Relaxed structures from a DFT study of these cases:
- bulk wurtzite Al0.67Sc0.33N; ordered alloy with zigzag chains of the rarer cation, stress-free
- bulk rock-salt TiN; stress-free
- a shorted capacitor of wurtzite Al0.67Sc0.33N (0001) between Ti-ended TiN(111) electrodes; 8 cation planes thick, ordered alloy with zigzag chains of the rarer cation, rock-salt TiN strained to fit the film, abrupt single-domain model

They can include metastable forms, forms that only their symmetry keeps from distorting, and reference structures, such as a clean host or a free molecule. Many lattices were held, and may come from another functional. Learned potentials proposed many of the starting structures, and made any amorphous part.

A periodic stack of film and electrode (16 Al, 36 N, 4 Pt, 8 Sc and 12 Ti atoms), relaxed in r2SCAN+rVV10 with its third lattice vector free:
76
Lattice="5.6364 0 0 -2.8182 4.9051 0 -0.2292 -0.7775 30.5877" pbc="T T T"
N 2.964 1.841 1.743
N 0.147 3.073 1.745
N 5.501 0.003 2.058
Sc 1.984 0.005 2.269
Al -0.923 1.693 2.445
Al 1.896 3.219 2.446
N -1.007 1.8 4.296
N 1.811 3.112 4.297
N 2.069 0.004 4.413
Sc -0.023 0.004 4.809
Al 2.854 1.673 4.92
Al 0.036 3.239 4.919
N 2.924 1.777 6.784
N 0.106 3.135 6.783
N -0.118 0.004 6.956
Sc 1.968 0.003 7.364
Al -0.932 1.687 7.409
Al 1.886 3.225 7.409
N -1.013 1.794 9.28
N 1.805 3.117 9.28
N 2.051 0.003 9.478
Sc -0.051 0.003 9.814
Al 2.851 1.687 9.927
Al 0.033 3.223 9.927
N 2.923 1.786 11.804
N 0.105 3.126 11.804
N -0.135 0.004 11.901
Sc 1.931 0.004 12.336
Al -0.924 1.66 12.413
Al 1.895 3.252 12.413
N -0.972 1.733 14.29
N 1.846 3.18 14.289
N 1.998 0.005 14.464
Al 2.858 1.685 14.887
Al 0.039 3.23 14.886
Sc -0.036 0.004 15.019
N 2.961 1.79 16.733
N 0.142 3.129 16.732
N -0.114 0.003 17.31
Sc 2.074 0.006 17.465
Al -0.94 1.772 17.501
Al 1.875 3.143 17.497
Pt 0.079 0 19.71
Pt 2.98 0.012 19.82
Pt 1.517 2.433 19.767
Pt -1.279 2.488 19.771
N 0.115 0.034 21.808
N 2.932 0.037 22.007
N -1.295 2.486 21.999
N 1.522 2.485 21.996
Ti 1.52 0.855 22.918
Ti 4.342 0.858 22.917
Ti 2.93 3.309 22.908
Ti 0.113 3.307 22.965
N 0.114 1.663 24.345
N 2.929 1.67 24.345
N -1.305 4.13 24.341
N 1.532 4.124 24.349
Ti 0.112 0.031 25.588
Ti 2.927 0.03 25.587
Ti -1.299 2.488 25.585
Ti 1.52 2.481 25.583
N 1.537 0.845 26.838
N 4.332 0.853 26.805
N 0.101 3.296 26.825
N 2.933 3.334 26.816
Ti 0.107 1.654 28.013
Ti 2.944 1.733 28.023
Ti 1.507 4.127 28.005
Ti -1.275 4.12 28.095
N 1.504 2.344 29.634
N 4.328 1.005 29.659
N -1.068 4.131 30.268
Sc 5.325 -0.776 30.514
Al 2.574 0.886 30.488
Al -0.251 2.464 30.491

A periodic stack of film and electrode (16 Al, 36 N, 4 Pt, 8 Sc and 12 Ti atoms), relaxed in r2SCAN+rVV10 with its third lattice vector free:
76
Lattice="5.6364 0 0 -2.8182 4.9051 0 -0.5016 -2.6683 30.5704" pbc="T T T"
N 0.114 3.102 1.838
N 2.891 1.788 1.859
N 5.495 -0.005 2.053
Sc 1.956 -0.014 2.354
Al -0.953 1.68 2.443
Al 1.87 3.224 2.471
N -1.029 1.791 4.326
N 1.79 3.128 4.346
N 2.03 0.002 4.521
Sc -0.064 0.008 4.834
Al 2.833 1.685 4.935
Al 0.012 3.227 4.939
N 2.907 1.785 6.816
N 0.087 3.125 6.818
N -0.146 0.004 7
Sc 1.942 0.003 7.321
Al -0.952 1.681 7.417
Al 1.867 3.229 7.413
N -1.026 1.781 9.298
N 1.792 3.128 9.295
N 2.021 0.002 9.486
Sc -0.065 0.002 9.817
Al 2.83 1.682 9.892
Al 0.013 3.227 9.892
N 2.906 1.783 11.771
N 0.089 3.127 11.771
N -0.142 0.002 11.994
Sc 1.956 0.002 12.299
Al -0.956 1.693 12.38
Al 1.862 3.217 12.381
N -1.039 1.801 14.255
N 1.779 3.108 14.256
N 2.039 0.002 14.477
Sc -0.075 0.003 14.724
Al 2.833 1.69 14.877
Al 0.014 3.219 14.877
N -0.212 0.002 16.831
N 2.905 1.811 16.767
N 0.086 3.094 16.768
Sc 1.894 0.001 17.28
Al -0.954 1.648 17.345
Al 1.865 3.258 17.341
Ti -0.869 -0.015 19.843
Ti -2.339 2.421 19.888
Ti 0.495 2.47 19.89
Ti 1.917 -0.009 20.066
N 1.905 -1.66 21.127
N 4.732 -1.638 21.115
N 0.495 0.827 21.123
N 3.348 0.81 21.121
Ti 0.503 -0.822 22.361
Ti 3.333 -0.824 22.366
Ti -0.9 1.631 22.358
Ti 1.919 1.638 22.366
N -0.9 0.002 23.639
N 1.915 -0.007 23.64
N -2.313 2.447 23.633
N 0.504 2.442 23.638
Ti 1.924 -1.648 24.999
Ti 4.73 -1.64 24.954
Ti 0.507 0.81 25
Ti 3.334 0.809 25.002
N 0.495 -0.843 26.012
N 3.321 -0.82 25.999
N -0.898 1.628 26.044
N 1.927 1.663 25.998
Pt 3.581 -0.838 28.014
Pt 0.611 -0.728 27.99
Pt 1.817 1.457 27.984
Pt -1.03 1.812 28.076
N 1.275 0.443 29.834
N 4.076 -0.857 30.046
N -1.255 2.237 30.226
Sc 5.103 -2.622 30.441
Al 2.325 -0.987 30.542
Al -0.496 0.579 30.529
